| Formula | Case | Theory | r_min(Ru–O_phosphoryl) [angstrom] | Longest Ru–O(phosphoryl) bond length [angstrom] | r_min(Ru–O_water) [angstrom] | Largest Ru–O_w bond distance [angstrom] |
|---|---|---|---|---|---|---|
| [Ru(C2H6O7P2)(H2O)4](aq) | octahedral, singlet, ligand bound by 2 phosphoryl O, protonated at alcohol O and phosphoryl O ×2; ligand, in any protonation state: 1-hydroxyethane-1,1-diphosphonate | B3LYP-D4/C-PCM with no outer waters | 2.140 | 2.145 | 2.145 | 2.151 |